Simulation summary

[r²SCAN] Ru substituting for Al at the Σ5 (210)[001] symmetric tilt grain boundary in L12 Al3Sc, substituting on the most compressed Al site, one solute atom per 1.12 nm² (remark: not checked against measurements): impurity segregation energy with respect to a substitutional lattice site in bulk Al₃Sc (negative if bound) = -0.30 eV